First-principles data

The point defect Sn_{As} (next to 3 Ga and 1 In) in ordered In₀.₂₅Ga₀.₇₅As₀.₅Sb₀.₅ (space group Cm) (25% Sn-doped) was studied in HSE06 hybrid DFT, where its theoretical E_LUMO − E_HOMO equals 0.000 eV.
The point defect Ga_{Co} in B₂CoO₄ (space group C2/c) (25% Ga-doped) was studied in HISS (remark: not the ground state), where its theoretical E_LUMO − E_HOMO equals 2.923 eV, its net magnetic moment of the simulation cell (spin only) equals 8 μ_B and its maximum local spin moment equals 2.618 μ_B.
Within DFT-LDA, the point defect Sn_{In} (site 1 of 2) in ordered In₀.₇₅Al₀.₂₅As (space group P-4m2) (on 1 of 12 sublattice sites) is found to have a theoretical E_LUMO − E_HOMO of 0.000 eV.
Within DFT (PBEsol), the point defect Cl_{C} (site 3 of 8) in 24R-CSi (3.12% Cl-doped) is found to have a theoretical E_LUMO − E_HOMO of 0.000 eV.